DFT results

r²SCAN gives orthorhombic Ba$_2$PtAu$_2$(101) surface (Cmce, orthorhombic) a surface energy γ of 0.56 J/m^2.
r²SCAN predicts that the (103) surface of ZrCu2Si2 (I4/mmm) has a surface energy γ of 1.35 J/m^2.
r²SCAN predicts that orthorhombic Ca$_3$SnTe$_4$(100) surface (Cmmm, orthorhombic) has a surface energy γ of 0.32 J/m^2.
r²SCAN+rVV10 gives orthorhombic NiIn$_8$Se$_6$(100) surface (Pnnm, orthorhombic) (non-spin-polarized) a surface energy γ of 0.54 J/m^2.
r²SCAN predicts that monoclinic BaSr$_3$HfSnO$_7$S(100) surface (C2/m, monoclinic) has a surface energy γ of 1.10 J/m^2.
GGA-PBEsol gives the (10-17) surface of BaYS2 (R-3m) a surface energy γ of 0.72 J/m^2.
r²SCAN+rVV10 predicts that cubic HgCd$_3$Te$_4$(100) surface (P$\bar{4}$3m, cubic) has a surface energy γ of 0.44 J/m^2.
r²SCAN+rVV10 predicts that hexagonal ThCo(10$\bar{1}$0) surface (P6$_3$/mmc, hexagonal) (non-spin-polarized) has a surface energy γ of 1.55 J/m^2.